Relaxed structures from a DFT study of the aqueous cleavage of the Si-O bond of Si(CH3)(OH)2-OSiH3 (a cluster model of a low-k organosilicate) by HF2⁻; 6 further explicit waters

They can include metastable forms and fragments. Learned potentials proposed many of the starting structures.

The reactants' complex (1 C, 2 F, 21 H, 9 O and 2 Si atoms, charge -1, singlet), relaxed in B3LYP-D4 in a continuum of water:
35
pbc="F F F"
C -1.367 -2.589 1.241
Si -0.303 -1.092 1.373
O 0.886 -1.215 0.238
O -1.137 0.317 1.205
O 0.39 -0.993 2.859
Si 1.052 -0.012 4
F 3.057 1.189 -2.491
F -2.56 0.709 -0.828
O 0.85 0.802 -3.219
O 2.609 0.827 0.159
O -0.745 2.343 -1.769
O 0.188 -1.639 -2.41
O -2.541 -1.406 -2.302
O 0.482 2.492 0.784
H -1.828 -2.645 0.242
H -2.172 -2.563 1.992
H -0.775 -3.505 1.397
H 1.563 -0.479 0.189
H -1.733 0.448 0.392
H 2.37 0.49 3.542
H 1.228 -0.804 5.239
H 0.16 1.142 4.27
H 0.243 1.4 -2.683
H 0.601 -0.136 -2.954
H -2.936 -2.122 -1.782
H 2.024 1.007 -2.844
H 1.974 1.54 0.4
H -0.26 2.558 -0.945
H -1.476 1.742 -1.457
H -0.802 -1.622 -2.391
H 0.45 -1.563 -1.463
H 2.833 0.989 -0.785
H -2.592 -0.597 -1.716
H -0.143 1.784 1.075
H 0.413 3.2 1.441

The products' complex (1 C, 2 F, 21 H, 9 O and 2 Si atoms, charge -1, singlet), relaxed in B3LYP-D4 in a continuum of water:
35
pbc="F F F"
C 3.561 1.398 -0.354
Si 2.048 0.378 -0.541
O 1.668 -0.312 0.883
O 0.827 1.267 -1.176
O -1.022 -0.162 -2.424
Si -0.63 -1.261 -3.599
F 2.315 -0.824 -1.61
F -0.377 -1.755 1.228
O -2.838 1.399 1.13
O 0.694 1.471 2.893
O -1.538 -0.194 3.08
O -0.549 2.813 0.77
O 0.334 -3.898 -0.145
O -2.332 -0.902 -0.321
H 3.366 2.24 0.328
H 3.88 1.806 -1.326
H 4.385 0.799 0.064
H 0.846 -0.894 0.995
H 0.109 0.781 -1.673
H -1.802 -1.544 -4.466
H -0.162 -2.537 -3.004
H 0.448 -0.653 -4.412
H 0.063 -3.121 0.405
H -2.068 2.005 0.956
H -3.632 1.955 1.127
H -0.1 0.92 3.095
H 1.2 0.899 2.278
H -2.122 0.35 2.51
H -1.132 -0.839 2.452
H -0.093 2.452 1.567
H -0.103 2.355 0.025
H -2.613 -0.078 0.141
H 0.561 -4.587 0.496
H -1.578 -0.462 -1.627
H -1.611 -1.266 0.255

An intermediate (1 C, 2 F, 21 H, 9 O and 2 Si atoms, charge -1, singlet), relaxed in B3LYP-D4 in a continuum of water:
35
pbc="F F F"
C 2.313 1.439 -2.185
Si 1.327 0.558 -0.857
O -0.321 0.919 -0.692
O 2.108 -0.447 0.268
O 0.946 -0.851 -1.81
Si 0.312 -1.228 -3.251
F 1.644 1.927 0.333
F -3.057 0.224 1.59
O -0.923 -0.453 3.08
O 0.613 1.884 2.775
O 0.486 -2.267 1.563
O -1.641 2.512 1.212
O -2.32 -0.646 -0.513
O -1.415 -3.05 -0.144
H 1.662 1.643 -3.053
H 3.122 0.783 -2.546
H 2.755 2.392 -1.86
H -0.594 1.624 -0.064
H 2.479 0.048 1.012
H -0.35 -2.559 -3.171
H 1.358 -1.307 -4.309
H -0.706 -0.238 -3.704
H -1.484 -0.069 -0.666
H -0.364 0.352 3.035
H -1.736 -0.22 2.57
H 1.144 2.365 3.426
H 1.113 1.919 1.924
H -0.03 -1.645 2.136
H 1.096 -1.674 1.063
H -0.954 2.446 1.906
H -2.226 1.736 1.379
H -1.997 -1.604 -0.396
H -2.699 -0.295 0.438
H -1.009 -3.391 -0.956
H -0.654 -2.829 0.467
